formula & case & method & remark & thermochemical threshold at 0 K [eV] \\
\hline
gas-phase negative ion formation via e⁻ + MoO$_{2}$Cl$_{2}$ → MoOCl$_{2}$ + O⁻ & - & ωB97M-V//ωB97X-D3(BJ) & not checked against measurements; unsure, as CCSD(T) disagrees & 4.28 \\
gas-phase dissociative ionization e⁻ + ZrCp2Cl → ZrCp2 + Cl⁺ + 2 e⁻ & - & B2GP-PLYP-D3(BJ)//ωB97X-D3(BJ) & not checked against measurements & 18.21 \\
gas-phase negative ion formation via e⁻ + WCl$_{2}$Br$_{3}$ → WCl$_{2}$Br$_{2}$ + Br⁻ & - & r2SCAN-D4//ωB97X-D3(BJ) & not checked against measurements & -1.08 \\
gas-phase dissociative electron attachment e⁻ + SnCl2(OEt) → SnCl(OEt)⁻ + Cl & - & ωB97M-V//ωB97X-D3(BJ) & not checked against measurements & 0.73 \\
the gas-phase dissociative electron attachment e⁻ + MoHF4 → MoF4 + H⁻ & - & ωB97M-V//ωB97X-D3(BJ) & not checked against measurements & 0.97 \\
the gas-phase dissociative electron attachment e⁻ + GeCl2I2 → GeCl2I + I⁻ & - & PBE0-D3(BJ)//ωB97X-D3(BJ) & not checked against measurements & -0.55 \\
gas-phase ion-pair formation e⁻ + ZnEt2(NCMe) → ZnEt(NCMe)⁺ + C2H5⁻ + e⁻ & NCMe: acetonitrile & ωB97M-V//ωB97X-D3(BJ) & not checked against measurements & 7.87 \\
gas-phase electron-impact dissociative ionization GaCl$_{2}$ + e⁻ → Cl⁺ + GaCl + 2e⁻ & - & CCSD(T)//ωB97X-D3(BJ) & not checked against measurements & 14.86 \\
reaction Ag(PF$_{3}$)(g) + e⁻ → Ag⁻(g) + PF$_{3}$(g) & - & r2SCAN-D4//ωB97X-D3(BJ) & not checked against measurements & -0.97 \\
the gas-phase dissociative ionization e⁻ + GaCl(NH2) → GaCl⁺ + NH2 + 2 e⁻ & - & B2GP-PLYP-D3(BJ)//ωB97X-D3(BJ) & not checked against measurements & 11.21 \\
ionizing electron collision that splits a free BN molecule to give B + N⁺ + 2e & parent molecule: boron mononitride & B2GP-PLYP-D3(BJ)//ωB97X-D3(BJ) & not checked against measurements & 18.98 \\
the gas-phase dissociative ionization e⁻ + BCl2(OMe) → BCl(OMe) + Cl⁺ + 2 e⁻ & - & ωB97M-V//ωB97X-D3(BJ) & not checked against measurements & 18.23 \\